Simulation summary

Compound & Space group & Case & Functional & Remark & Result \\
\hline
Si (silicon) & Fd-3m, #227 & platinum replacing silicon at the Frank partial dislocation bordering an inserted extra plane, Burgers vector 1/3⟨111⟩, line along ⟨110⟩, fault plane (111), core structure: 5/7 ring, with every atom fourfold, one defect per 15.4 Å of line & HSE06 on r2SCAN geometries & the same calculation in r2SCAN missed its lab check & segregation energy to the dislocation for charge state 0, sign chosen so that positive means attraction 1.49 eV; segregation energy to the dislocation for charge state -1, sign chosen so that positive means attraction 1.75 eV \\
Mo (molybdenum) & Im-3m, #229 & substitutional Zr on the Mo site at the 1/2⟨111⟩ screw dislocation, Burgers vector 1/2⟨111⟩, line along ⟨111⟩, one defect per 8.1 Å of line & RPBE on PBEsol geometries & the same calculation in r2SCAN missed its lab check in other metals & binding energy to the dislocation (positive = attractive) 0.15 eV \\
W (tungsten) & Im-3m, #229 & mixed 1/2⟨111⟩ dislocation (character angle 71°) with an Cl interstitial, Burgers vector 1/2⟨111⟩, line along ⟨111⟩, glide plane (110), one defect per 8.2 Å of line & RPBE on PBEsol geometries & the same calculation in r2SCAN missed its lab check & binding energy to the dislocation (positive = attractive) 5.87 eV \\
GaAs (gallium(III) arsenide) & F-43m, #216 & H interstitial at the As-core 90° Shockley partial dislocation, Burgers vector 1/6⟨112⟩, line along ⟨110⟩, glide plane (111), core structure: glide set, with the double-period reconstruction, one defect per 16.0 Å of line & dielectric-dependent r2SCAN hybrid on r2SCAN geometries & the same calculation in r2SCAN missed its lab check in Si; includes the potential of a charged line, which depends on the cell & defect–dislocation interaction energy at EF = Eg/2 above the VBM, attraction counted as positive, charge -1 at the core and +1 in bulk 1.35 eV \\